| Crystal | System | Theory | Remark | Result |
|---|---|---|---|---|
| In-Ga-Zn oxide (amorphous, 1:3:6 metal atomic ratio) | O atom (bonded to 1 In, 2 Ga and 1 Zn; to 1 In, 1 Ga and 2 Zn without the defect; 3.72 Å from the defect) at an O vacancy (charge +2; the missing O was bonded to 2 Ga and 1 Zn; nearest metals Ga at 2.0 Å, Zn at 2.5 Å, Zn at 3.1 Å, Ga at 3.2 Å and Zn at 3.4 Å) | r²SCAN | such values missed their lab check; a learned potential made the glass; includes a lasting rearrangement of the glass | oxygen-17 quadrupolar coupling C_Q 2.51 MHz; quadrupole asymmetry parameter η 0.49 |
| a-In-Zn-O (cation ratio In:Zn = 1:2) | O atom (bonded to 4 Zn; to 1 In and 3 Zn without the defect; 3.32 Å from the defect) at an O vacancy with one H 3.9 Å away (charge -1; as H on metal; the missing O was bonded to 1 In and 3 Zn; the metals nearest to the vacant site are In at 1.7 Å, Zn at 1.8 Å, In at 2.4 Å, In at 2.5 Å and Zn at 3.2 Å) | r²SCAN | such values missed their lab check; a learned potential made the glass; it may ionize in a larger cell; metals trap two of the electrons, and in HSE06 such forms are almost never as stable as charge +1; includes a lasting rearrangement of the glass | oxygen-17 quadrupolar coupling C_Q -1.21 MHz; quadrupole asymmetry parameter η 0.57 |
| In-Ga-Zn oxide (amorphous, 3:2:1 metal atomic ratio) | O atom (bonded to 1 In and 2 Ga; 3.23 Å from the defect) at an O vacancy holding one H (charge -1; as H on metal; the missing O was bonded to 2 In, 1 Ga and 1 Zn; nearest metals Ga at 2.1 Å, In at 2.1 Å, Zn at 2.5 Å, In at 2.5 Å and In at 3.6 Å) | HSE06 on r2SCAN geometries | such values missed their lab check; a learned potential made the glass; metals trap two of the electrons, and in HSE06 such forms are almost never as stable as charge +1; includes a lasting rearrangement of the glass; the sign means little, as η is near 1 | oxygen-17 quadrupolar coupling C_Q 4.00 MHz |
| In-Ga-Zn oxide (amorphous, 3:1:1 metal atomic ratio) | O atom (bonded to 2 In and 1 Ga; 3.11 Å from the defect) at an O vacancy holding two H (charge 0; as two H on metals; the missing O was bonded to 4 In; nearest metals In at 2.1 Å, In at 2.2 Å, In at 2.4 Å, In at 2.6 Å and In at 3.8 Å) | r²SCAN | such values missed their lab check; a learned potential made the glass; the structure isn't a minimum in HSE06 | oxygen-17 quadrupolar coupling C_Q 4.34 MHz; quadrupole asymmetry parameter η 0.83 |
| a-Ga-Zn-O (cation ratio Ga:Zn = 1:1) | O atom (bonded to 2 Ga and 1 Zn; 3.13 Å from the defect) at interstitial H (charge +1; as a hydroxyl; nearest metals Ga at 2.4 Å, Zn at 2.5 Å, Ga at 2.6 Å, Zn at 3.1 Å and Zn at 3.1 Å) | LAK on r2SCAN geometries | such values missed their lab check; a learned potential made the glass; includes a lasting rearrangement of the glass | oxygen-17 quadrupolar coupling C_Q 4.75 MHz |
| In-Ga-Zn oxide (amorphous, 2:1:1 metal atomic ratio) | O atom (bonded to 4 In; 2.69 Å from the defect) at interstitial H (charge -1; as a hydroxyl; nearest metals Zn at 2.6 Å, In at 2.7 Å, In at 3.0 Å, In at 3.1 Å and In at 3.1 Å) | r²SCAN | such values missed their lab check; a learned potential made the glass; metals trap two of the electrons, and in HSE06 such forms are almost never as stable as charge +1; includes a lasting rearrangement of the glass | oxygen-17 quadrupolar coupling C_Q 3.25 MHz; quadrupole asymmetry parameter η 0.39 |
| amorphous In-Ga-Zn oxide (In:Ga:Zn = 2:3:1) | O atom (bonded to 2 In and 1 Ga; 3.26 Å from the defect) at an O vacancy with one H 5.5 Å away (charge +1; as H on metal; the missing O was bonded to 1 In and 2 Ga; the metals nearest to the vacant site are Ga at 1.8 Å, Ga at 2.1 Å, In at 2.3 Å, Ga at 2.8 Å and Ga at 3.3 Å) | LAK on r2SCAN geometries | such values missed their lab check; a learned potential made the glass | oxygen-17 quadrupolar coupling C_Q 5.18 MHz |
| In-Ga-Zn oxide (amorphous, 1:3:2 metal atomic ratio) | O atom (bonded to 2 In and 1 Ga; 3.96 Å from the defect) at interstitial H (charge -1; as a hydroxyl; nearest metals Zn at 2.4 Å, Zn at 2.4 Å, Zn at 2.4 Å, Ga at 2.6 Å and In at 2.7 Å) | LAK on r2SCAN geometries | such values missed their lab check; a learned potential made the glass; metals trap two of the electrons, and in HSE06 such forms are almost never as stable as charge +1; includes a lasting rearrangement of the glass | oxygen-17 quadrupolar coupling C_Q 3.63 MHz |
| a-In-Zn-O (cation ratio In:Zn = 1:5) | O atom (bonded to 1 In and 3 Zn; 3.89 Å from the defect) at interstitial H (charge -1; as H on metal; nearest metals Zn at 1.7 Å, Zn at 1.7 Å, Zn at 2.9 Å, Zn at 3.1 Å and Zn at 3.2 Å) | HSE06 on r2SCAN geometries | such values missed their lab check; a learned potential made the glass; usually not the lowest form at this charge | oxygen-17 quadrupolar coupling C_Q 2.51 MHz |
| a-In-Ga-O (cation ratio In:Ga = 2:1) | O atom (bonded to 3 In and 1 Ga at 1.85 to 2.32 Å), quenched structure 5, no defects | r2SCAN with semicore states | such values missed their lab check; a learned potential made the glass | oxygen-17 quadrupolar coupling C_Q -3.12 MHz |
| amorphous In-Ga-Zn oxide (In:Ga:Zn = 5:1:6) | O atom (bonded to 1 In and 3 Zn; 2.82 Å from the defect) at two interstitial H from a split H2 (charge 0; as one H on metal and a hydroxyl; the metals nearest to either H are Zn at 1.7 Å, Zn at 1.8 Å, In at 2.7 Å, Zn at 2.7 Å and Zn at 2.7 Å) | LAK on r2SCAN geometries | such values missed their lab check; a learned potential made the glass | oxygen-17 quadrupolar coupling C_Q -2.15 MHz |
| non-crystalline Ga₂O₃ | O atom (bonded to 3 Ga at 1.88 to 2.01 Å), quenched structure 7, no defects | r2SCAN with semicore states | such values missed their lab check; a learned potential made the glass | oxygen-17 quadrupolar coupling C_Q 4.86 MHz |
| a-Ga-Zn-O (cation ratio Ga:Zn = 5:1) | O atom (bonded to 3 Ga; 3.26 Å from the defect) at an O vacancy (charge +2; the missing O was bonded to 2 Ga and 1 Zn; nearest metals Ga at 1.8 Å, Zn at 2.4 Å, Ga at 2.5 Å, Ga at 3.2 Å and Ga at 3.5 Å) | HSE06 on r2SCAN geometries | such values missed their lab check; a learned potential made the glass | oxygen-17 quadrupolar coupling C_Q 5.49 MHz |
| amorphous In-Ga-Zn oxide (In:Ga:Zn = 5:1:3) | O atom (bonded to 1 In, 1 Ga and 1 Zn; 3.01 Å from the defect) at an O vacancy holding one H (charge -1; as H on metal; the missing O was bonded to 4 In; nearest metals In at 1.8 Å, In at 1.9 Å, In at 2.1 Å, In at 2.8 Å and Ga at 3.7 Å) | HSE06 on r2SCAN geometries | such values missed their lab check; a learned potential made the glass; it may ionize in a larger cell; metals trap two of the electrons, and in HSE06 such forms are almost never as stable as charge +1 | oxygen-17 quadrupolar coupling C_Q -5.49 MHz |
| amorphous In-Ga oxide (In:Ga = 3:1) | O atom (bonded to 2 In and 1 Ga; 2.83 Å from the defect) at interstitial H (charge +1; as a hydroxyl; nearest metals In at 2.7 Å, In at 2.7 Å, In at 2.8 Å, Ga at 3.1 Å and In at 3.5 Å) | HSE06 on r2SCAN geometries | such values missed their lab check; a learned potential made the glass | oxygen-17 quadrupolar coupling C_Q 4.36 MHz |
| a-In-Ga-O (cation ratio In:Ga = 1:2) | O atom (neighbours Ga at 2.04 Å (which has 5 O), In at 2.14 Å (5 O), In at 2.26 Å (6 O), In at 2.26 Å (5 O); 2.24 Å from the defect) at an O vacancy (charge +2; the missing O was bonded to 3 In and 1 Ga; nearest metals In at 2.3 Å, In at 2.3 Å, Ga at 2.5 Å, In at 2.9 Å and Ga at 3.6 Å) | HSE06 on r2SCAN geometries | such values missed their lab check; a learned potential made the glass; includes a lasting rearrangement of the glass | oxygen-17 quadrupolar coupling C_Q 1.73 MHz; quadrupole asymmetry parameter η 0.55 |
| a-In-Zn-O (cation ratio In:Zn = 5:1) | O atom (bonded to 1 In and 2 Zn at 1.91 to 2.07 Å), quenched structure 3, no defects | r2SCAN with semicore states | such values missed their lab check; a learned potential made the glass | oxygen-17 quadrupolar coupling C_Q 4.40 MHz |
| a-In-Zn-O (cation ratio In:Zn = 1:3) | O atom (bonded to 4 Zn; 3.52 Å from the defect) at an O vacancy (charge +2; the missing O was bonded to 1 In and 3 Zn; nearest metals Zn at 2.2 Å, Zn at 2.2 Å, In at 2.6 Å, Zn at 2.6 Å and Zn at 3.5 Å) | LAK on r2SCAN geometries | such values missed their lab check; a learned potential made the glass | oxygen-17 quadrupolar coupling C_Q 2.39 MHz |
| amorphous Ga-Zn oxide (Ga:Zn = 2:1) | O atom (bonded to 2 Ga and 1 Zn; 2.16 Å from the defect) at an O vacancy with one H 3.6 Å away (charge -1; as H on metal; the missing O was bonded to 2 Ga and 1 Zn; the metals nearest to the vacant site are Ga at 1.5 Å, Ga at 1.6 Å, Zn at 2.1 Å, Ga at 3.2 Å and Ga at 3.2 Å) | HSE06 on r2SCAN geometries | such values missed their lab check; a learned potential made the glass; metals trap two of the electrons; includes a lasting rearrangement of the glass; the sign means little, as η is near 1 | oxygen-17 quadrupolar coupling C_Q -4.00 MHz |
| amorphous Ga-Zn oxide (Ga:Zn = 1:5) | O atom (bonded to 1 Ga and 2 Zn at 1.82 to 1.97 Å) (the higher in coupling of 2 such), defect-free, quenched sample 4 | r2SCAN with semicore states | such values missed their lab check; a learned potential made the glass | oxygen-17 quadrupolar coupling C_Q 5.66 MHz |
| amorphous In-Ga-Zn oxide (In:Ga:Zn = 1:1:4) | O atom (of a hydroxyl; neighbours Zn at 1.97 Å (which has 4 O), Zn at 2.08 Å (5 O), Zn at 2.21 Å (5 O); H at 0.976 Å; 0.98 Å from the defect) at interstitial H (charge +1; as a hydroxyl; nearest metals Zn at 2.4 Å, Zn at 2.5 Å, Zn at 2.5 Å, Zn at 2.7 Å and In at 3.2 Å) | LAK on r2SCAN geometries | such values missed their lab check; a learned potential made the glass | oxygen-17 quadrupolar coupling C_Q -5.91 MHz; quadrupole asymmetry parameter η 0.48 |
| non-crystalline In₂O₃ | O atom (of a hydroxyl; neighbours In at 2.15 Å (which has 6 O), In at 2.25 Å (6 O), In at 2.27 Å (6 O); H at 0.992 Å; 0.99 Å from the defect) at interstitial H (charge +1; as a hydroxyl; nearest metals In at 2.6 Å, In at 2.6 Å, In at 2.6 Å, In at 2.7 Å and In at 2.8 Å) | HSE06 on r2SCAN geometries | such values missed their lab check; a learned potential made the glass | oxygen-17 quadrupolar coupling C_Q -4.74 MHz; quadrupole asymmetry parameter η 0.88 |
| In-Ga-Zn oxide (amorphous, 2:1:3 metal atomic ratio) | O atom (bonded to 2 In, 1 Ga and 1 Zn at 1.87 to 2.25 Å), quenched structure 5, no defects | LAK on r2SCAN geometries | such values missed their lab check; a learned potential made the glass | oxygen-17 quadrupolar coupling C_Q 3.01 MHz |
| amorphous In-Ga-Zn oxide (In:Ga:Zn = 1:2:1) | O atom (bonded to 1 In, 1 Ga and 2 Zn; 3.25 Å from the defect) at an O vacancy holding one H (charge -1; as H on metal; the missing O was bonded to 1 In, 1 Ga and 1 Zn; nearest metals Zn at 1.7 Å, Ga at 1.9 Å, In at 2.6 Å, Ga at 3.0 Å and Ga at 3.4 Å) | LAK on r2SCAN geometries | such values missed their lab check; a learned potential made the glass; it may ionize in a larger cell; metals trap two of the electrons, and in HSE06 such forms are almost never as stable as charge +1 | oxygen-17 quadrupolar coupling C_Q 2.95 MHz |